{"formula": "wurtzite GaN", "sg": "P63mc", "case": "vacancy of Ga next to interstitial F, charge -1, spin 1/2, about C1 symmetry, nucleus: Ga with 4 N at 1.94 to 1.95 Å, 4.69 Å from the atom with the most spin", "xc": "HSE06", "quadrupole coupling eQVzz/h of ⁶⁹Ga [MHz]": 2.45, "field-gradient asymmetry η": 0.51, "net spin on the atom (in its Voronoi cell) [electrons]": 0.003, "net s spin on the atom (in its PAW sphere) [electrons]": 0.001, "net p spin on the atom (in its PAW sphere) [electrons]": 0.003, "net d spin on the atom (in its PAW sphere) [electrons]": 0.001}